At the RPBE-D3//r2SCAN+rVV10 level, atomic H adsorbed on GaAs(100)-(2×2), ending in As dimers with one H each (coverage 0.78 per nm²) (remark: not checked against measurements; at best metastable, as a reacted form is lower in r2SCAN+rVV10; a bond of the surface opens) shows an adsorption energy (negative if bound) of -1.52 eV and an adsorption energy (against half a free H2 molecule) of 0.77 eV.
According to ωB97M(2)//PBE0-D3(BJ), the gas-phase reaction BMe2(tBu) → BMe2 + tBu (remark: not checked against measurements) has a bond dissociation enthalpy at 298 K of 397.4 kJ/mol.
According to PBEsol ΔSCF on r2SCAN geometries, a Ti atom (bonded to 6 N at 2.10 to 2.14 Å; 4.2 Å into the electrode from the electrode's outer plane) in a stack of TiN(001)/amorphous SiO<sub>2</sub>/TiN(001) with an excess of 1.7 O atoms nm⁻² (remark: atoms' shifts narrowly missed their lab check; one small model of the interface) has a core-level Ti 2p3/2 binding energy (from the Fermi level, calibrated to one measured line) of 455.54 eV, a core-level Ti 2p binding-energy shift (relative to the mean line inside the electrode) of 0.00 eV, an initial-state part of the Ti 2p shift (relative to the mean line inside the electrode) of 0.00 eV and a final-state (screening) part of the Ti 2p shift (relative to the mean line inside the electrode) of 0.00 eV.
At the HISS level, the hydrogen interstitial paired with tungsten substituting for indium in indium gallium zinc oxide (InGaZnO<sub>4</sub>) (P2/m) (cation-ordered structure, In site coordinated by 6 O, average distance 2.19 Å, total magnetic moment 1 μB for q = +3 and 2 μB for q = +2) (remark: the pair isn't bound at some charges) shows a mass-weighted displacement ΔQ between the charge states (+3/+2) of 1.96 amu^½ Å and a largest displacement of an atom between the charge states (+3/+2) of 0.09 Å.
According to transition-state theory on optB88-vdW//r2SCAN+rVV10, the reaction Mo(CO)6 → Mo(CO)5* + CO* at a full inhibitor layer of 1,3-dimethylimidazol-2-ylidene (bound by IMe → C5H7N2* + ½ H2; 3.4 per nm²) on clean W(110) (1.48 nm² periodic slab, gas held at 10 Pa) (remark: not checked against measurements; from a constrained structure, not a true saddle; other bonds change too; the top may be a constrained point on the way into the layer; with estimated vibrations) has a log10 of the net rate per site in s⁻¹, ignoring competing reactions (150 °C) of 4.1, a log10 of the net rate per site in s⁻¹, ignoring competing reactions (250 °C) of 3.5 and a log10 of the net rate per site in s⁻¹, ignoring competing reactions (350 °C) of 3.0.
According to r2SCAN with HSE06 band edges, B on Sc's site in cubic Sc2O3 (Ia-3) (on the 24d site with 6 O neighbours at a mean 2.12 Å) (remark: a further charge may be stable) has a lowest stable charge of -2 e.
According to PBEsol, the 180-degree domain wall lying in (010) in ferroelectric Pca21 ZrO<sub>2</sub> (-1% biaxial strain across the polar axis, wall with polar layers in register and the tetragonal pattern reversed (locally Pbca)) (remark: not checked against measurements) has a wall energy of -34 mJ/m², a barrier for the whole wall to move one step (with oxygen crossing the cation plane) of 175.8 mJ/m² and a change in polarization across the wall (with oxygen crossing the cation plane) of 131.0 μC/cm².
According to RPBE//rev-vdW-DF2, cleavage of chlorine from surface-bound SiClI<sub>2</sub>, with SiI<sub>2</sub> and Cl both staying adsorbed, on NbSi<sub>2</sub>(10-12) terminated by silicon has an activation barrier from the adsorbed reactant of 0.35 eV.
At the r2SCAN level, fcc Ir(110) under a thin melt-quenched IrO2 layer (layer of 43 atoms per nm², mean of 2 samples, 125 Å² surface cell) (remark: not checked against measurements; a learned potential made the layer) shows a fraction of reflected electrons that keep their in-plane wavevector of 0.34 and a fraction of electrons reflected into another band of 0.46.
According to CCSD(T)//ωB97X-D3(BJ), the gas-phase ion-pair formation e⁻ + GeEtCl → GeCl⁻ + C2H5⁺ + e⁻ (remark: not checked against measurements) has a thermochemical threshold energy at 0 K of 9.37 eV.
At the PBE0-D3(BJ)//ωB97X-D3(BJ) level, the reactant complex of the gas-phase ligand exchange NiCp2 + AlH3 → NiHCp + AlH2Cp (2S+1 = 3) (remark: not checked against measurements) shows an enthalpy at 298 K relative to the separated reactants of -19.6 kJ/mol.
At the PBE0-D3(BJ) level, the gas-phase reaction Si(OMe)3(OSiMe3) → Si(OMe)3 + OSiMe3 shows a Si-O distance to the leaving ligand in the reactant of 1.612 Å, a total Wiberg-Mayer bond order to the leaving ligand of 0.79, a relaxed force constant of the bond that breaks of 525 N/m, a Bader charge on the leaving ligand in the reactant of -0.81 e and an electronic dissociation energy to unrelaxed fragments of 592 kJ/mol.
At the B2GP-PLYP-D3(BJ)//ωB97X-D3(BJ) level, the gas-phase dissociative electron attachment e⁻ + BH2(vinyl) → BH(vinyl) + H⁻ (remark: not checked against measurements) shows a thermochemical threshold energy at 0 K of 3.86 eV.
According to r2SCAN with a full core hole, an O atom (neighbours Ga at 1.84 Å (which has 5 O), In at 2.10 Å (5 O), In at 2.14 Å (6 O)) in a-In-Ga-O (cation ratio In:Ga = 1:1) (defect-free, melt-quenched sample 2, broadened by 1 eV, energy scale aligned to the experimental peak of ZnO) (remark: not checked against measurements; a learned potential made the glass) has a peak cross-section of the O K-edge absorption (1st of 3 peaks) of 1.25 Mb, a peak cross-section of the O K-edge absorption (2nd of 3 peaks) of 0.85 Mb and a peak cross-section of the O K-edge absorption (3rd of 3 peaks) of 0.31 Mb.
At the transition-state theory on HSE06-D3(BJ)//r2SCAN+rVV10 level, the reaction O-H* + HfCp2Cl2 → O-Hf(C5H5)2Cl* + HCl (HfCp2Cl2 = dichlorobis(cyclopentadienyl)hafnium) on SiOCH, modeled as methylated amorphous SiO<sub>2</sub> with 2.8 Si-CH<sub>3</sub> and 1.4 OH per nm² (1.45 nm² periodic slab, gas held at 10 Pa) (remark: not checked against measurements; one patch of a glass that a learned potential made; the slab may have a lower form) shows a Arrhenius activation energy of desorption of the gaseous product (250 °C) of 0.37 eV and a log10 of the rate constant of desorption of the gaseous product in s⁻¹ (250 °C) of 11.7.
At the ωB97M-V//ωB97X-D3(BJ) level, the gas-phase DEA channel GeCl<sub>3</sub>(O<sub>2</sub>CH) + e⁻ → GeCl<sub>3</sub>⁻ + O<sub>2</sub>CH (remark: not checked against measurements) shows a thermochemical threshold energy at 0 K of -0.04 eV.